{"compound": "GaScBr4", "space_group": "C2/m", "method": "r2SCAN+rVV10", "hull distance [meV atom⁻¹]": 88, "crystal binding energy relative to isolated atoms [eV per atom]": 3.62, "density [g cm⁻³]": 3.95}
{"compound": "RuNiCa2Ge2", "space_group": "P-4m2", "method": "r2SCAN", "nearest-neighbour Ni–Ge distance [Å]": 2.46, "nearest-neighbour Ru–Ge distance [Å]": 2.46, "nearest-neighbour Ca–Ge distance [Å]": 3.04}
{"compound": "CeI3Br", "space_group": "Cmcm", "method": "r2SCAN+rVV10", "cerium 5d occupation number per atom": 2.1, "cerium 4f occupation number per atom": 1.1, "centre of gravity of the occupied Ce 4f states with respect to the top of the valence band [eV]": -0.83, "iodine 5p occupation number per atom": 5.1, "centre of gravity of the occupied I 5p states with respect to the top of the valence band [eV]": -1.41, "bromine 4p occupation number per atom": 5.2}
{"compound": "Mo2Nb", "space_group": "I4/mmm", "method": "r2SCAN", "lightness (L*)": 80, "CIELAB a*": 0.00, "b*": -2, "chroma C*": 2}
{"compound": "TiIn2Br2Cl4", "space_group": "C2/m", "method": "r2SCAN+U+rVV10", "indium 5s occupation number per atom": 1.9, "centre of gravity of the occupied In 5s states with respect to the top of the valence band [eV]": -2.19, "indium 5p occupation number per atom": 0.8, "titanium 3d occupation number per atom": 2.4, "bromine 4p occupation number per atom": 5.3, "centre of gravity of the occupied Br 4p states with respect to the top of the valence band [eV]": -2.44}
{"compound": "orthorhombic cobalt diantimonide", "method": "r2SCAN", "remark": "metallic, and in good metals electrons carry most of the heat", "B/G ratio": 1.52, "speed of sound (longitudinal) [km s⁻¹]": 4.91, "transverse speed of sound [km s⁻¹]": 2.91, "average speed of sound [km s⁻¹]": 3.22, "T_Debye [K]": 352, "minimum lattice thermal conductivity [W/m·K]": 0.81}
{"compound": "C9H10N4O", "space_group": "P-1", "method": "r2SCAN+rVV10", "compression modulus [GPa]": 15}
{"compound": "PdCu2Tl3Br8", "space_group": "P-3m1", "method": "r2SCAN+U+rVV10", "plasma frequency [eV]": 1.09, "root-mean-square Fermi velocity [×10⁵ m/s]": 2.34, "figure of merit ρ_0λ [×10⁻¹⁶ Ω m²]": 103, "lowest plasma frequency ω_p [eV]": 0.35, "plasma frequency along the direction where it is highest [eV]": 1.31, "product of resistivity and electron mean free path along the most favourable axis [×10⁻¹⁶ Ω m²]": 72.0}
{"compound": "Sc2ZrCuO", "space_group": "P4/mmm", "method": "r2SCAN", "ρ × λ (worst axis) [×10⁻¹⁶ Ω m²]": 25.4}
{"compound": "Ga6V6Zr", "space_group": "Immm", "method": "r2SCAN", "atomic volume [Å3/atom]": 15.6}
{"compound": "GaRhTi2", "space_group": "Cmmm", "method": "r2SCAN", "plasma frequency [eV]": 4.46, "root-mean-square Fermi velocity [×10⁵ m/s]": 4.27, "figure of merit ρ_0λ [×10⁻¹⁶ Ω m²]": 11.3, "lowest plasma frequency ω_p [eV]": 3.54, "plasma frequency along the direction where it is highest [eV]": 5.23, "product of resistivity and electron mean free path along the most favourable axis [×10⁻¹⁶ Ω m²]": 8.28}
{"compound": "IrNiSe4", "space_group": "P2/m", "method": "r2SCAN+rVV10", "mean atoms-in-molecules (AIM) charge on Ni [e]": 0.47, "mean atoms-in-molecules (AIM) charge on Ir [e]": 0.25, "mean atoms-in-molecules (AIM) charge on Se [e]": -0.18}
{"compound": "Al5Mn2Hf", "space_group": "I4/mmm", "method": "r2SCAN", "compression modulus [GPa]": 104}
{"compound": "Al2Au5Ca2", "space_group": "P4/mmm", "method": "r2SCAN", "V_zz(Al) [×10²¹ V/m²]": 0.23, "η of the EFG at Al": 0.00, "Al quadrupolar coupling magnitude [MHz]": 0.824, "highest zero-field quadrupole resonance frequency of the Al nuclei [MHz]": 0.247}
{"compound": "AgGe2AsS6", "space_group": "C2/c", "method": "HSE06", "calculated smallest direct gap [eV]": 2.21, "calculated band gap including spin-orbit coupling [eV]": 1.97}
{"compound": "Mn4LaSi2", "space_group": "Cmmm", "method": "r2SCAN", "logarithmic derivative of the magnetic moment with respect to volume": 0.68, "incompressibility K [GPa]": 81.6}